Computed values

Within HSE06+BSE, LuNbO4 [C2/m] (remark: doubtful) is found to have an Eb (lowest direct exciton) of 0.805 eV, a lowest optically allowed excitonic transition energy of 4.484 eV and a BSE refractive index at 589 nm of 2.118.
Within rev-vdW-DF2, Ga1 In3 P2 Sb2 [R3m] ((0001)-plane biaxial strain: +2.4%) is found to have a density of electronic states g(E) within roughly 0.2 eV on either side of the Fermi level of 0.054 states/eV per atom, an elastic strain energy of 10.71 meV/atom and an average in-plane stress (σxx + σyy)/2 (tensile > 0) of 2.249 GPa.
Al2 Mo1 Pt1 [P4/mmm] ((001)-plane biaxial strain: -1%) was studied in r²SCAN, where its density of electronic states g(E) within roughly 0.2 eV on either side of the Fermi level equals 0.715 states/eV per atom, its average Fermi velocity equals 3.006 10⁵ m/s, its elastic strain energy equals 0.963 meV/atom and its average in-plane stress (σxx + σyy)/2 (tensile > 0) equals -0.934 GPa.
Within r2SCAN+SOC, Hg1 Sn1 Yb1 [P6_3mc] ((0001)-plane biaxial strain: -2%) is found to have an average volume per atom of 24.9 Å³/atom.
Within GGA-PBEsol, MgCd3SeTe2S [Pm] is found to have a heat of formation of -0.59 eV atom⁻¹.
C3 Ta1 V5 [R3] (cell parameters taken from TaNb5C3) was studied in r²SCAN (remark: doubtful), where its phonon-limited in-plane resistivity ρab at room temperature equals 176.2 μΩ cm, its phonon resistivity ρph parallel to c at room temperature equals 192.2 μΩ cm, its λe-ph equals 0.576 and its electronic mean free path at room temperature equals 1.614 nm.
Within MS1, F6 N1 O2 Os1 [Cmmm] (at 6 gigapascals) (remark: doubtful: differences from other cells or methods may come from unequal k-meshes, smearings or other settings) is found to have a maximum site-projected spin moment of 2.228 μB.
Within r²SCAN, Rh3ZnGa2 [P4/mmm] is found to have a heat of formation of -0.70 eV atom⁻¹.
SnGe2SiO8 [Cmmm] was studied in GW (G₀W₀@r2SCAN), where its computed electronic band gap equals 4.41 eV.
La1 Lu1 O8 V2 [I-4m2] was studied in LDA (remark: doubtful: it includes the strain energy of another functional's geometry), where its mixing energy relative to LaVO4 and LuVO4 in the I41/amd structure equals 29.67 meV/atom.
Al1 Ga2 N4 Sc1 [Amm2] was studied in WC, where its electron effective mass equals 0.24 m₀.
Within PET-OMat-S (machine-learned potential), Ge3 Nb1 Pt2 [Pm] is found to have an average volume per atom of 17.4 Å³/atom.
Cd1 Hf1 Sc1 Zn1 [P4mm] was studied in GGA-PBEsol, where its elastic-constant Debye temperature TD equals 239.6 K.
Ge1 O2 [I-42d] was studied in HISS, where its computed electronic band gap equals 6.86 eV. Experiment gives Ge1 O2 (amorphous) an optical gap of 5.6 eV (absorption edge, fused glass).
NiCu2In4 [R-3m] (+1% biaxial strain in the (0001) plane) was studied in r²SCAN, where its lattice strain Δd/d0 of the (0001) planes equals -1.202 %.
Cd2MgSeTe2 [P3m1] was studied in WC, where its computed lowest direct bandgap equals 0.420 eV.
Within HSEsol+SOC, NbNiSi [I4/mmm] is found to have a density of electronic states g(E) within roughly 0.2 eV on either side of the Fermi level of 0.365 states/eV per atom.
Within r²SCAN, ordered W1.5Mo0.5Co [Fmm2] (cell parameters taken from Nb3MoCo2) is found to have a density of electronic states g(E) within roughly 0.2 eV on either side of the Fermi level of 0.907 states/eV per atom, a polarization-averaged intraband plasma energy of 3.387 eV and a direction-averaged ρλ of 11.98 10⁻¹⁶ Ω m².
AlInTe2 [P4/mmm] was studied in PET-OMAD-S (machine-learned potential), where its average volume per atom equals 26.7 Å³/atom.
Hf1 N2 Zn1 [R-3m] was studied in PET-OMat-S (machine-learned potential), where its elastic constant C44 equals 19.04 GPa and its isotropic Poisson ratio (VRH) equals 0.336.
Within r²SCAN, Al1 As1 Ga1 N1 [P-4m2] (cell parameters taken from GaAlNP) is found to have a computed electronic band gap of 0.00 eV.
Within HSE06, Bi6 Ca4 O13 [Amm2] (remark: without LO-TO splitting) is found to have a top zone-centre optical mode of 686 1/cm.
Within PET-OMAD-S (machine-learned potential), ordered Ge0.25Sn0.75O2 [Pmmm] is found to have a min. optical phonon freq. at Γ (imag. as negative) of 48.72 1/cm.
Within HSE06, O6 Pb1 Ru1 Sc2 [R3] is found to have an average volume per atom of 12.6 Å³/atom.
Within GGA-PBEsol, MgScTa [P3m1] is found to have a min. optical phonon freq. at Γ (imag. as negative) of 110.5 1/cm, a phonon-limited in-plane resistivity ρab at room temperature of 48.64 μΩ cm, a phonon resistivity ρph parallel to c at room temperature of 160.0 μΩ cm and an electronic mean free path at room temperature of 4.595 nm.
Mo1 O6 Ta1 V1 [P4_2nm] was studied in MS0 (remark: not the ground state; doubtful: the run may have ended in a false, metastable or unconverged electronic or spin state), where its density of electronic states g(E) within roughly 0.4 eV on either side of the Fermi level equals 0.313 states/eV per atom, its spin polarisation of the electronic states near the Fermi level equals 9.23 % and its maximum site-projected spin moment equals 1.772 μB.
La3ScS4 [Pm-3m] was studied in GGA-PBEsol, where its average volume per atom equals 23.1 Å³/atom.
MoSi2-type Ti2Pd (-2.25% [100] uniaxial strain, lateral dimensions fixed) was studied in LDA, where its density of electronic states g(E) within roughly 0.2 eV on either side of the Fermi level equals 0.629 states/eV per atom, its average Fermi velocity equals 4.080 10⁵ m/s, its elastic strain energy equals 6.602 meV/atom and its uniaxial stress σ (positive in tension) equals -6.119 GPa.
B2 Cd1 Ge1 O6 [R-3] was studied in B1WC, where its computed lowest direct bandgap equals 5.445 eV.
Al2 Fe2 Ga1 Zn1 [Amm2] was studied in HSE06 (remark: doubtful: it includes the strain energy of another functional's geometry), where its mixing energy relative to FeGaAl and FeZnAl in the I4mm structure equals 106.6 meV/atom.
Within PET-MAD-S 1.6 (machine-learned potential), Ge2 In3 Rh1 Zr3 [P-62m] is found to have a heat of formation of -0.54 eV atom⁻¹.
Al2 Au2 S1 Se3 [C2] was studied in TASK, where its electron effective mass equals 0.56 m₀.